{"formula": "bare (100) face of Ta", "case": "recoil ejection of Ta from the surface, E_recoil = 9.841 eV, directed along the outward normal, on the topmost Ta (9 Ta–Ta bonds to the slab), A_cell = 0.87 nm², T = 0 K, single run", "xc": "r2SCAN molecular dynamics", "force pulling the Ta back (at 185.53 fs) [eV/Å]": 0.71, "force pulling the Ta back (at 233.53 fs) [eV/Å]": 0.37, "force pulling the Ta back (at 293.53 fs) [eV/Å]": 0.29}